DFT results

compound  space group  system  theory  remark  result
Pb4MgSe5  C2/m  -  r2SCAN+rVV10  -  shear modulus G 29 GPa; Young's modulus (Y) 74 GPa
N5 Nb4  P-6m2  -  DFT-r2SCAN  -  net magnetic moment μ 0.00 Bohr magnetons per atom
Cs1 In2 Rb1 Te4  I-4  -  HSE06+D3  -  V/N 39.2 Å³/atom
LaNiInH2  Amm2  (011) surface, no spin  DFT-r2SCAN  -  E_surf 0.96 J/m2
Ga1 Si1 Ta1  Cmcm  (010) surface plane  DFT-r2SCAN  on (010), next to Si and Ta  H2 dissociated-state energy with the fragments next to each other (r2SCAN meta-GGA) 0.05 eV
Ge3 Ir3 Sr2  P63/mcm  -  r2SCAN+rVV10  -  volumetric mass density 8.40 g cm⁻³; energy above the convex hull of competing phases 324 meV/atom; atomisation energy per atom 5.24 eV/atom; DOS at E_F 0.35 per eV per atom
In12Ga11Si2P23  P1  -  r2SCANh  -  calculated band-gap energy 1.72 eV
Br6 Cs2 Na1 Y1  P21/c  (10-1) surface plane  DFT-r2SCAN  -  E_surf 0.20 J/m2
Au3 C2 Ti3  R-3m  (0001) surface plane  the study of adsorption in HSE06 (starting from r2SCAN's structures)  on one of two sides that nearly tie  energy of oxygen adsorption with the Heyd–Scuseria–Ernzerhof (HSE06) functional 3.05 eV
Yb4Al2Sb2Se3  R-3m  neutral Se vacancy, Se-rich  DFT-r2SCAN  -  formation energy 5.28 eV
Pr3 Pt3 Sb4  I-43d  -  DFT-r2SCAN  -  V/N 24.9 Å³/atom
ZnGa2TeSe3  P1  (100) surface  r2SCAN+rVV10  may be polar  E_surf 0.57 J/m2
Ba1 Cd1 S2  Pnma  -  r2SCAN+rVV10  -  net magnetic moment μ 0.00 Bohr magnetons per atom
LaNiGa  Pnma  (101) surface  RPBE  -  RPBE molecular adsorption energy of N2 -0.43 eV
As1 Cu3 Te4  I-42m  (112) surface plane, slab: large  the study of adsorption in BEEF-vdW (on RPBE's structures)  -  BEEF-vdW ensemble uncertainty in the H adsorption energy 0.07 eV; standard deviation σ_BEEF of the binding energy of adsorbed CO 0.12 eV; BEEF-vdW ensemble uncertainty in the adsorption energy difference between H and CO 0.14 eV
As1 Gd1 Ge39 S7 Se32  P1  -  DFT-HSE06  -  calculated band-gap energy 1.50 eV
In1 Ta8 Te1  P4/nmm  -  r2SCAN+rVV10  -  net magnetic moment μ 0.00 Bohr magnetons per atom
Dy6 O12 Os1  R-3  (0001) surface plane  r2SCAN+rVV10  4f levels left out  electron affinity at the semilocal level 4.77 eV; IE (semilocal DFT) 4.96 eV
Ni3 Pt4  R3  (0001) surface plane  DFT-r2SCAN  on the first side of (0001), C next to Ni, H to Ni and Pt  energy barrier for dissociating gaseous CH4 on the surface (r²SCAN) 0.82 eV; CH4 dissociation barrier relative to the adsorbed molecule at the r2SCAN level 0.91 eV; r2SCAN transition-state energy for CH4 dissociation 0.82 eV; CH4 dissociated-state energy with the fragments next to each other (r2SCAN meta-GGA) 0.60 eV
H1 Mo1 N3 Si1  R3m  -  r2SCAN+rVV10  -  calculated band-gap energy 2.02 eV
C4 Ta1 W3  P63/mmc  -  DFT-r2SCAN  -  volumetric mass density 15.15 g cm⁻³; energy above the convex hull of competing phases 122 meV/atom; atomisation energy per atom 7.97 eV/atom; DOS at E_F 0.22 per eV per atom
Ba3 Ge2 Po6  R-3c  -  DFT-HSE06  -  calculated minimum direct energy gap 1.57 eV; calculated band gap including spin-orbit coupling 1.11 eV; volumetric mass density 6.36 g cm⁻³
Ac2 Al1 P3  Pnma  -  DFT-r2SCAN  -  compression modulus 70 GPa
Cs1 H2 Rb1 S1 Se1  P21  -  derived from HSE06, and from the study of self-trapping (r2SCAN+rVV10, with the carrier's self-interaction removed), with any spin-orbit correction  -  calculated E_g (incl. any SOC shift) − STH level depth 1.72 eV